DFT results

rocksalt MgO, interstitial H next to Na replacing Mg, charge state 0 | r2SCAN (remark: such values missed their lab check, which had only other elements; the frozen core may make Mg's shifts 10 to 20% too large) | initial-state Mg 2p binding-energy shift from the perfect crystal (mean over 2 atoms 2.6 Å from the defect's centre): 0.33 eV | initial-state Mg 2p binding-energy shift from the perfect crystal (one atom 2.7 Å from the defect's centre): -0.06 eV | initial-state Mg 2p binding-energy shift from the perfect crystal (mean over 2 atoms 2.8 Å from the defect's centre): 0.21 eV | initial-state Mg 2p binding-energy shift from the perfect crystal (mean over 2 atoms 3.6 Å from the defect's centre, the lower in value of 2 sorts there): -0.03 eV | initial-state Mg 2p binding-energy shift from the perfect crystal (one atom 3.6 Å from the defect's centre, the higher in value of 2 sorts there): 0.27 eV | initial-state Mg 2p binding-energy shift from the perfect crystal (one atom 4.9 Å from the defect's centre): -0.32 eV